tetragonal Mo-Ni-Au compound MoNiAu2 (space group P4mm, no. 99) was studied in r2SCAN meta-GGA, where its modulus of the nickel nuclear quadrupole coupling e²Qq/h equals 5.37 MHz and its highest NQR transition frequency for Ni equals 2.69 MHz. monoclinic La-Co-Bi compound La4CoBi (space group C2/m, no. 12) was studied in r2SCAN meta-GGA, where its modulus of the bismuth nuclear quadrupole coupling e²Qq/h equals 189 MHz and its highest NQR transition frequency for Bi equals 31.1 MHz. Within r2SCAN meta-GGA, monoclinic Ca2InAlF8 (calcium indium aluminum fluoride) (space group P2/m, no. 10) is found to have a modulus of the indium nuclear quadrupole coupling e²Qq/h of 171 MHz, a highest NQR transition frequency for In of 27.6 MHz, an EFG tensor eigenvalue Vzz for Al of 1.20 ×10²¹ V/m², an electric field gradient asymmetry η at the aluminum nucleus of 0.20, a modulus of the aluminum nuclear quadrupole coupling e²Qq/h of 4.24 MHz and a highest NQR transition frequency for Al of 1.26 MHz. LiCaMoO4Cl (space group P21/m) was studied in r2SCAN meta-GGA, where its modulus of the calcium nuclear quadrupole coupling e²Qq/h equals 2.32 MHz, its highest NQR transition frequency for Ca equals 0.494 MHz, its EFG tensor eigenvalue Vzz for Mo equals -2.01 ×10²¹ V/m², its electric field gradient asymmetry η at the molybdenum nucleus equals 0.66, its modulus of the molybdenum nuclear quadrupole coupling e²Qq/h equals 1.07 MHz and its highest NQR transition frequency for Mo equals 0.299 MHz. Within r2SCAN meta-GGA, monoclinic Ba-Mg-Zn compound Ba2Mg2Zn3 (space group C2/m, no. 12) is found to have a modulus of the magnesium nuclear quadrupole coupling e²Qq/h of 2.99 MHz and a highest NQR transition frequency for Mg of 0.859 MHz. Within r2SCAN meta-GGA, tetragonal DyPd2Ge2 (dysprosium palladium germanide) (space group I4/mmm, no. 139) is found to have a modulus of the germanium nuclear quadrupole coupling e²Qq/h of 20.3 MHz and a highest NQR transition frequency for Ge of 3.38 MHz. tetragonal Ti-V-In compound TiVIn2 (space group P4/mmm, no. 123) was studied in r2SCAN meta-GGA, where its modulus of the vanadium nuclear quadrupole coupling e²Qq/h equals 1.14 MHz, its highest NQR transition frequency for V equals 0.244 MHz, its EFG tensor eigenvalue Vzz for In equals -11.7 ×10²¹ V/m², its electric field gradient asymmetry η at the indium nucleus equals 0.00, its modulus of the indium nuclear quadrupole coupling e²Qq/h equals 218 MHz and its highest NQR transition frequency for In equals 36.4 MHz. Within r2SCAN meta-GGA, Sc3Pt2CuIn3 (space group P-62m) is found to have a modulus of the copper nuclear quadrupole coupling e²Qq/h of 20.5 MHz, a highest NQR transition frequency for Cu of 10.2 MHz, an EFG tensor eigenvalue Vzz for In of 8.58 ×10²¹ V/m², an electric field gradient asymmetry η at the indium nucleus of 0.80, a modulus of the indium nuclear quadrupole coupling e²Qq/h of 160 MHz and a highest NQR transition frequency for In of 25.3 MHz. Within r2SCAN meta-GGA, MgInSn4 (space group C2/m) is found to have a modulus of the indium nuclear quadrupole coupling e²Qq/h of 181 MHz, a highest NQR transition frequency for In of 29.2 MHz, an EFG tensor eigenvalue Vzz for Sn of -6.50 ×10²¹ V/m² and an electric field gradient asymmetry η at the tin nucleus of 0.42. Within r2SCAN+rVV10, C16H30Al2N2O2 (space group P-1) is found to have a modulus of the aluminum nuclear quadrupole coupling e²Qq/h of 18.5 MHz, a highest NQR transition frequency for Al of 5.03 MHz, an EFG tensor eigenvalue Vzz for O of 12.4 ×10²¹ V/m², an electric field gradient asymmetry η at the oxygen nucleus of 0.84, a modulus of the oxygen nuclear quadrupole coupling e²Qq/h of 7.70 MHz and a highest NQR transition frequency for O of 2.09 MHz. Within r2SCAN+rVV10, monoclinic C10H8Cl2HgN2S2 (space group C2/c, no. 15) is found to have a modulus of the sulfur nuclear quadrupole coupling e²Qq/h of 41.6 MHz, a highest NQR transition frequency for S of 22.9 MHz, an EFG tensor eigenvalue Vzz for Cl of 18.7 ×10²¹ V/m², an electric field gradient asymmetry η at the chlorine nucleus of 0.02, a modulus of the chlorine nuclear quadrupole coupling e²Qq/h of 37.0 MHz and a highest NQR transition frequency for Cl of 18.5 MHz. tetragonal Zr2NbRu5B2 (zirconium niobium ruthenium boride) (space group P4/mbm, no. 127) was studied in r2SCAN meta-GGA, where its modulus of the niobium nuclear quadrupole coupling e²Qq/h equals 7.45 MHz, its highest NQR transition frequency for Nb equals 1.24 MHz and its EFG tensor eigenvalue Vzz for B equals 0.04 ×10²¹ V/m². BiMnNbO5 (space group P-1) was studied in r2SCAN+U, where its modulus of the manganese nuclear quadrupole coupling e²Qq/h equals 16.1 MHz, its highest NQR transition frequency for Mn equals 4.82 MHz, its EFG tensor eigenvalue Vzz for Nb equals 3.82 ×10²¹ V/m², its electric field gradient asymmetry η at the niobium nucleus equals 0.49, its modulus of the niobium nuclear quadrupole coupling e²Qq/h equals 29.6 MHz and its highest NQR transition frequency for Nb equals 4.83 MHz. Within r2SCAN meta-GGA, rhombohedral Ca-La-Pd compound CaLa2Pd9 (space group R-3m, no. 166) is found to have a modulus of the lanthanum nuclear quadrupole coupling e²Qq/h of 11.4 MHz and a highest NQR transition frequency for La of 2.44 MHz. Within r2SCAN meta-GGA, tetragonal La-Pt-Zn compound La2Pt2Zn (space group P4/mbm, no. 127) is found to have a modulus of the zinc nuclear quadrupole coupling e²Qq/h of 6.65 MHz and a highest NQR transition frequency for Zn of 1.99 MHz. monoclinic RbSnICl2 (space group P21/m, no. 11) was studied in r2SCAN+rVV10, where its modulus of the chlorine nuclear quadrupole coupling e²Qq/h equals 24.6 MHz and its highest NQR transition frequency for Cl equals 12.3 MHz.